Computed values

Compound & Space group & System & Theory & Remark & Result \\
\hline
(0001) 2H-niobium diselenide surface & P6_3/mmc, #194 & outermost layer Se, subsurface Nb & r2SCAN+rVV10 & - & local magnetic moment of the topmost Nb atoms 0.56 μB \\
monoclinic manganese niobium oxide (Mn2Nb2O7) & C2/m, #12 & (021) face, outermost layer O, subsurface O & r2SCAN+U & - & local magnetic moment of the topmost Mn atoms 4.02 μB \\
(10-10) hexagonal Cr5Si3B surface & P6_3/mcm, #193 & outermost layer Si, subsurface Cr & DFT-r2SCAN & - & local magnetic moment of the topmost Cr atoms 1.51 μB \\
BaNi2(AsO4)2 & R-3 & (01-12) surface, ending in O over Ni & r2SCAN+U & - & local magnetic moment of the topmost Ni atoms 1.64 μB \\
(301) tetragonal Co-Pd compound Co8Pd surface & I4/mmm, #139 & outermost layer Co8Pd, subsurface Co8Pd & DFT-r2SCAN & - & local magnetic moment of the topmost Co atoms 2.03 μB; local magnetic moment of the topmost Pd atoms 0.31 μB \\
rhombohedral barium gadolinium indium sulfide (Ba3GdInS6) & R-3c, #167 & (10-11) face, outermost layer half a layer of In, subsurface S & r2SCAN+rVV10 & - & local magnetic moment of the topmost Gd atoms 6.95 μB \\
Han blue (BaCuSi4O10) & - & (001) face, outermost layer half a layer of Ba, subsurface CuO4 & DFT-r2SCAN & - & local magnetic moment of the topmost Cu atoms 0.71 μB \\
(100) tetragonal UPS surface & P4/nmm, #129 & outermost layer half a layer of UPS, subsurface UPS & DFT-r2SCAN & - & local magnetic moment of the topmost U atoms 2.46 μB \\
YCrS3 & Pnma & (010) surface, ending in half a plane of Cr over S & DFT-r2SCAN & - & local magnetic moment of the topmost Cr atoms 2.56 μB \\
(001) triclinic LiMo3O4(PO4)3 surface & P-1, #2 & outermost layer O, subsurface O & r2SCAN+U & - & local magnetic moment of the topmost Mo atoms 0.03 μB \\
Rb2Ni(H2P2O7)2·2H2O & P-1 & (010) surface, ending in half a plane of O over H and O & r2SCAN+U & - & local magnetic moment of the topmost Ni atoms 1.74 μB \\
orthorhombic scandium telluride (Sc5Te2) & Cmcm, #63 & (110) face, outermost layer Sc, subsurface Sc, Te, Sc and Sc & DFT-r2SCAN & - & local magnetic moment of the topmost Sc atoms 0.42 μB \\
(101) orthorhombic Tm-Co-Sn compound TmCoSn surface & Pnma, #62 & outermost layer TmSn, subsurface Tm & DFT-r2SCAN & 4f moments left out & local magnetic moment of the topmost Co atoms 1.61 μB \\
(10-10) trigonal Ba6PtRu2O12Cl2 surface & P-3m1, #164 & outermost layer Ba3OCl, subsurface O & DFT-r2SCAN & - & local magnetic moment of the topmost Ru atoms 1.39 μB \\
tetragonal lutetium titanium silicide (LuTiSi) & P4/nmm, #129 & (001) face, outermost layer Lu, subsurface Si & DFT-r2SCAN & - & local magnetic moment of the topmost Ti atoms 0.58 μB \\
tetragonal aluminum iridium oxide (Al2IrO6) & P4_2/mnm, #136 & (100) face, outermost layer O (out of 3 O), subsurface 2 O (out of 3 O) and Al2Ir & DFT-r2SCAN & - & local magnetic moment of the topmost Ir atoms 0.00 μB \\
(12-1) monoclinic palladium(II) disulfate surface & P2_1/c, #14 & outermost layer half a layer of O, subsurface 2 O, half a layer of O and SO2 & DFT-r2SCAN & - & local magnetic moment of the topmost Pd atoms 1.34 μB \\
cubic lanthanum copper iron oxide (LaCu3Fe4O12) & Im-3, #204 & (100) face, outermost layer half a layer of Fe, subsurface 2 O & r2SCAN+U & - & local magnetic moment of the topmost Fe atoms 3.56 μB \\
(10-1) monoclinic Y3VO5(OH)3 surface & P2_1/m, #11 & outermost layer Y, subsurface O3H2 & r2SCAN+U & - & local magnetic moment of the topmost V atoms 0.73 μB \\
monoclinic gadolinium tantalum oxide (GdTa3O9) & C2/m, #12 & (100) face, outermost layer 2 Ta, subsurface O & DFT-r2SCAN & - & local magnetic moment of the topmost Gd atoms 6.87 μB \\
hexagonal zirconium cobalt antimonide (Zr5CoSb3) & P6_3/mcm, #193 & (0001) face, outermost layer half a layer of Zr2Co, subsurface Zr3Sb3 & DFT-r2SCAN & - & local magnetic moment of the topmost Co atoms 1.23 μB \\
hexagonal Mn3Ge & P63/mmc & (10-11) surface, ending in 2 Mn over MnGe & DFT-r2SCAN & - & local magnetic moment of the topmost Mn atoms 3.96 μB \\
(100) monoclinic SrMoSiO5 surface & C2/c, #15 & outermost layer O, subsurface O and SrMoSiO & r2SCAN+U & - & local magnetic moment of the topmost Mo atoms 1.07 μB \\
BaFe2As2 & I4/mmm & (001) surface, ending in half a plane of Ba over As & DFT-r2SCAN & - & local magnetic moment of the topmost Fe atoms 2.93 μB \\